{"compound": "amorphous InGaZnO4 with a low mass density of 5.53 g cm⁻³", "system": "In atom (bonded to 6 O; 3.75 Å from the defect) at an O vacancy holding one H (charge +1; as H on metal; the missing O was bonded to 1 In and 2 Zn; nearest metals Zn at 1.5 Å, Zn at 1.6 Å, In at 2.5 Å, Ga at 2.9 Å and Zn at 3.4 Å)", "method": "LAK on r2SCAN geometries", "remark": "such values missed their lab check, which had only other elements; a learned potential made the glass", "¹¹⁵In quadrupolar coupling constant C_Q [MHz]": -170}